compound; symmetry; functional; result
SrSnS3; Pnma; HSE06 hybrid DFT; "computed smallest direct band-gap energy Eg,dir 1.92 eV; computed fundamental gap including spin–orbit effects 1.61 eV; computed SOC-corrected minimum direct gap 1.92 eV"
orthorhombic AgS₃Ta; Cmcm, No. 63; HSE06 hybrid DFT; "computed smallest direct band-gap energy Eg,dir 0.81 eV; computed fundamental gap including spin–orbit effects 0.40 eV; computed SOC-corrected minimum direct gap 0.82 eV"
tetragonal AgIn₂LiS₄; I4̄, No. 82; HSE06 hybrid DFT; "computed smallest direct band-gap energy Eg,dir 2.37 eV; computed fundamental gap including spin–orbit effects 2.35 eV"
hexagonal C₆H₆N₉Na₃O₃; P6̄2c, No. 190; r2SCAN+rVV10; computed smallest direct band-gap energy Eg,dir 4.21 eV
K2ZrTe3O12; R-3m; HSE06 hybrid DFT; "computed smallest direct band-gap energy Eg,dir 4.04 eV; computed fundamental gap including spin–orbit effects 3.57 eV; computed SOC-corrected minimum direct gap 4.04 eV"
monoclinic AgCl₅CsSc; C2/c, No. 15; HSE06 hybrid DFT; "computed smallest direct band-gap energy Eg,dir 4.15 eV; computed fundamental gap including spin–orbit effects 4.13 eV"
tetragonal As₅Ca₈I; I4̄, No. 82; HSE06 hybrid DFT; "computed smallest direct band-gap energy Eg,dir 2.38 eV; computed fundamental gap including spin–orbit effects 2.12 eV; computed SOC-corrected minimum direct gap 2.28 eV"
trigonal GaO₆SnTa; P3̄1c, No. 163; HSE06 hybrid DFT; "computed smallest direct band-gap energy Eg,dir 4.69 eV; computed fundamental gap including spin–orbit effects 4.53 eV; computed SOC-corrected minimum direct gap 4.70 eV"